Computed values

S8 Ta2 V1 W1 in No. 25 / LDA / average DOS within approximately ±0.4 eV of the Fermi level: 0.591 states/eV per atom / maximum local spin moment: 0.000 μ_B
Ca1 Ga4 Pd2 Ru1 in No. 166, strontium substituting for calcium, 1 in 4 / PBEsol / average DOS within approximately ±0.4 eV of the Fermi level: 0.403 states/eV per atom
Ti4CoCu3 in P4mm, Mo substituting for Ti (site 1 of 3), 1 in 16 / BEEF-vdW / average DOS within approximately ±0.4 eV of the Fermi level: 0.802 states/eV per atom
TaW7 in P-4m2 / AM05 / average DOS within approximately ±0.4 eV of the Fermi level: 0.510 states/eV per atom